Simulation summary

When the point defect $\mathrm{V_{Ge}}$ in Ba$_{2}$Ge$_{2}$Te$_{5}$ [Pna2$_{1}$, #33] (crystallographic site 4a located at 0.06, 0.52, 0.36) is calculated with r²SCAN+rVV10 with HSE06 band edges (remark: further charges may be stable), the no. of unpaired electrons for defect charge +2 is 0.00, the no. of unpaired electrons for defect charge 0 is 0.00, the no. of unpaired electrons for defect charge -1 is 1 and the no. of unpaired electrons for defect charge -2 is 0.00. We ran r2SCAN on CuPt$_{2}$S$_{4}$ (010) [P2/m, #10] (outermost layer Pt, subsurface 2 S and, on the other side, outermost layer Cu$_{2}$S$_{2}$, subsurface Pt) and found that its γ$_{avg}$ is 0.83 J/m^2 and its mean tensile surface stress averaged over in-plane directions is -0.4 N/m.